Task: estimate the hybrid DFT (HSE06) result for manganese substituting for zirconium in monoclinic zirconia (P2_1/c) (charge -2, spin 5/2, about C1 symmetry, nucleus: Zr with 7 O at 1.97 to 2.33 Å, 3.85 Å from the atom with the most spin) (remark: hardly checked against measurements for such a metal; the isotropic part is numerically unsure by about 3 MHz; the isotropic part lacks core polarization).
Answer: isotropic hyperfine parameter a for zirconium-91 -1.13 MHz

Task: estimate the r2SCAN on HSE06 geometries result for aluminum substituting for hafnium paired with nitrogen substituting for oxygen in ordered Hf0.5Zr0.5O2 (Pc) (polar orthorhombic phase, Hf and Zr in alternate (001) planes, charge +3, spin 1/2, on the O site with 2 Hf and 1 Zr at a mean 2.11 Å, about C1 symmetry, nucleus: Zr with 7 O at 2.09 to 2.28 Å, 3.19 Å from the atom with the most spin) (remark: the isotropic part is numerically unsure by about 3 MHz; the isotropic part lacks core polarization; in a test radical the isotropic part was over 25% off the all-electron value).
Answer: isotropic hyperfine parameter a for zirconium-91 -8.83 MHz